{"compound": "WCaPb₂O₆", "space_group": "I4/m, tetragonal", "method": "r²SCAN", "heat of formation [eV per atom]": -2.2}